First-principles data

r²SCAN run on amorphous In-Ga oxide (In:Ga = 2:1), 24 Ga atoms, defect-free, quenched sample 7 (remark: not checked against measurements; a learned potential made the glass) finished: standard deviation over atoms of the initial-state Ga 1s shift = 0.27 eV, lowest initial-state Ga 1s binding-energy shift (relative to their mean) = -0.56 eV, highest initial-state Ga 1s binding-energy shift (relative to their mean) = 0.43 eV
r²SCAN run on amorphous InGaZnO_x (In/Ga/Zn molar ratio 2/1/2), 14 Ga atoms, pristine, quenched model 5 (remark: not checked against measurements; a learned potential made the glass) finished: standard deviation over atoms of the initial-state Ga 1s shift = 0.27 eV, lowest initial-state Ga 1s binding-energy shift (relative to their mean) = -0.62 eV, highest initial-state Ga 1s binding-energy shift (relative to their mean) = 0.46 eV